Calculated properties

m-HfO2, Sr-W pair (SrHf–WHf) by r2SCAN meta-GGA -> pairing energy (> 0 is attractive) for Sr_Hf^2- + W_Hf^2+ ⇌ (Sr_Hf-W_Hf)^0 1.21 eV, pairing energy (> 0 is attractive) for Sr_Hf^2- + W_Hf^1+ ⇌ (Sr_Hf-W_Hf)^1- 0.70 eV, pairing energy (> 0 is attractive) for Sr_Hf^2- + W_Hf^0 ⇌ (Sr_Hf-W_Hf)^2- 0.19 eV, pairing energy (> 0 is attractive) for Sr_Hf^2- + W_Hf^1- ⇌ (Sr_Hf-W_Hf)^3- -0.34 eV